Calculated properties

We ran r²SCAN on S trapped at a vacancy in Mo (Im-3m) (vacancies in equilibrium, under 1 bar each of H2S and H2, if no compound forms) (remark: not checked against measurements) and found that its log10 of the solubility in S atoms per host atom (100 °C) is -22.2, its log10 of the solubility in S atoms per host atom (400 °C) is -12.7 and its log10 of the solubility in S atoms per host atom (800 °C) is -8.2. We ran RPBE on rescaled r²SCAN geometries on interstitial S in RuAl (Pm-3m) (under 1 bar each of H2S and H2, if no compound forms) (remark: not checked against measurements) and found that its log10 of the solubility in S atoms per host atom (100 °C) is -44.9, its log10 of the solubility in S atoms per host atom (400 °C) is -26.2 and its log10 of the solubility in S atoms per host atom (800 °C) is -17.4.